DFT results

DFT (PBEsol) run on ordered Mg0.5Zn0.5O (R-3m, #166), +1% [11-20] uniaxial strain, lateral dimensions fixed (remark: without LO-TO splitting) finished: highest optical phonon frequency at Γ = 606 cm-1
r²SCAN+rVV10 run on ordered W0.5Mo0.5S2 (P-6m2, #187) (remark: without LO-TO splitting) finished: highest optical phonon frequency at Γ = 471 cm-1